r2SCAN meta-GGA gives an O atom (bonded to 1 Ga and 3 Zn; 3.38 Å from the defect) at an O vacancy holding one H (charge +1; as H on metal; the missing O was bonded to 1 Ga and 2 Zn; nearest metals Ga at 1.8 Å, Zn at 1.9 Å, Zn at 2.6 Å, Zn at 3.4 Å and Ga at 3.4 Å) in amorphous Ga-Zn oxide (Ga:Zn = 1:2) (remark: not checked against measurements; a learned potential made the glass; without the cell's charged background, about 0.2 eV higher per unit of positive charge; with the core hole its sign may differ) an O 1s binding energy shift in the initial-state approximation, relative to the O mean in the pristine film of -0.32 eV and an O 1s binding energy shift in the initial-state approximation, relative to the same atom without the defect of 0.03 eV.

HSE06 hybrid DFT gives S on Sb's site in free-standing monolayer antimonene (buckled honeycomb) (remark: such values missed their lab check) a (+1/0) level relative to the valence band maximum of 0.57 eV, a (+1/0) level's depth below the conduction band minimum of 1.23 eV, a Fermi-level position of the +1/0 charge-state transition, with the vacuum level as zero of -4.67 eV, a (0/-1) level relative to the valence band maximum of 1.48 eV, a (0/-1) level's depth below the conduction band minimum of 0.32 eV and a Fermi-level position of the 0/-1 charge-state transition, with the vacuum level as zero of -3.76 eV.